First-principles data

## Na2PbSiSe4 [I-42m, No. 121]
DD-r²SCANH results
computed band-gap energy: 1.62 eV